Crystal & Space group & Functional & Result \\
\hline
HfPdPt6 & P4/mmm & r2SCAN & plasma frequency ω$_{p}$ 5.22 eV; root-mean-square Fermi velocity 4.35 ×10⁵ m/s; bulk resistivity × electron mean free path 8.83 ×10⁻¹⁶ Ω m²; lowest free-carrier plasma energy 4.97 eV; largest principal plasma frequency 5.34 eV; ρ$_{0λ}$ along the best axis 8.65 ×10⁻¹⁶ Ω m² \\
AgBrF$_{5}$ & P-1 & r2SCAN+rVV10 & average QTAIM charge of Ag 1.30 e; average QTAIM charge of Br 1.56 e; average QTAIM charge of F -0.57 e \\
AgGa$_{5}$Bi & P4/mmm & r2SCAN & (ρλ)_max (worst transport axis) 9.94 ×10⁻¹⁶ Ω m² \\
KCd2Zn2P3 & R-3m & r2SCAN & imaginary part of the interband dielectric function at 0.5 eV 0.80; imaginary part of the interband dielectric function at 0.75 eV 0.61; imaginary part of the interband dielectric function at 1 eV 0.56; imaginary part of the interband dielectric function at 1.25 eV 1.3; imaginary part of the interband dielectric function at 1.5 eV 6.8; imaginary part of the interband dielectric function at 2 eV 4.7 \\
Sr$_{2}$CaPd$_{2}$ & Immm & r2SCAN & hyperbolic bandwidth 0.00 eV; average imaginary part of the interband relative permittivity (800–2500 nm) 25 \\
Ba$_{2}$BiZnO$_{5}$ & Cmc2$_{1}$ & r2SCAN & volume-normalized absorption cross section of a small nanosphere in water (400–700 nm) 4.1 μm²/μm³; volume-normalized absorption cross section of a small nanosphere in water (700–1350 nm) 0.98 μm²/μm³ \\
Sc$_{5}$IrZn$_{4}$ & P4/mmm & r2SCAN & single-crystal elastic constant C11 110 GPa; single-crystal elastic constant C12 101 GPa; single-crystal elastic constant C13 77.1 GPa; single-crystal elastic constant C33 126 GPa; single-crystal elastic constant C44 78.3 GPa; single-crystal elastic constant C66 74.3 GPa \\
ZrMnPd$_{6}$ & P4/mmm & r2SCAN & 4d orbital population per Zr atom (occupied states) 2.8; mean energy of the filled zirconium 4d states measured from the Fermi level -3.01 eV; 3d orbital population per Mn atom (occupied states) 5.4; mean energy of the filled manganese 3d states measured from the Fermi level -2.96 eV; 4d orbital population per Pd atom (occupied states) 9.3; mean energy of the filled palladium 4d states measured from the Fermi level -2.78 eV \\
Cs2KCoCl6 & Immm & r2SCAN+U+rVV10 & E$_{hull}$ 44 meV atom⁻¹; density ρ 3.23 g/cm3 \\
PdAs$_{3}$ & Im-3 & r2SCAN & real part of the dielectric function at 633 nm 5.9; ε$_{2}$ at 633 nm 23 \\
CrRh7 & Fm-3m & r2SCAN + spin-orbit coupling & μ₀M_spin 0.20 T \\
C$_{6}$H$_{8}$N$_{6}$ & C2/c & r2SCAN+rVV10 & average QTAIM charge of C 0.80 e; average QTAIM charge of H 0.10 e; average QTAIM charge of N -0.94 e \\